| Compound | Space group | System | Theory | Remark | Result |
|---|---|---|---|---|---|
| NaLiRaSnSe4 | I-4 | +2.4% uniaxial deformation along [001] | HSE06 | - | calculated Eg (direct) 2.988 eV |
| Cd3Pt4In | I4/mmm | - | PET-OMAD-S (machine-learned potential) | without LO-TO splitting | ω_max(Γ) 181 cm-1 |
| AlSn3C3N | Pm | - | PBEsol | doubtful | static dielectric constant 13.1 |
| Ta2Pb | I4/mmm | ε_biax = -2.4% in the (110) plane | MACE-MPA-0 (machine-learned potential) | - | lowest q = 0 optical phonon frequency ν_opt (minus sign if imaginary) 107.2 cm-1 |
| Nb3W4Mo | P4/mmm | - | MGGAC | - | density of states within about 0.2 eV of the Fermi energy 0.477 states/eV per atom |
| LiMoOsIn | F-43m | - | PET-MAD-S 1.6 (machine-learned potential) | - | Voigt–Reuss–Hill shear modulus 41.65 GPa; Hill-averaged Young's modulus 115.4 GPa; elastic constant C11 216.5 GPa; elastic constant C12 142.6 GPa; elastic constant C44 45.10 GPa; VRH Poisson's ratio 0.385 |
| Cu2GeSSe2 | Imm2 | - | optB88-vdW | doubtful: it includes the strain energy of another functional's geometry | heat of formation -0.28 eV/atom |
| Li2GeSSe2 | Cmc2_1 | - | PET-OMAD-S (machine-learned potential) | - | lowest q = 0 optical phonon frequency ν_opt (minus sign if imaginary) 46.19 cm-1 |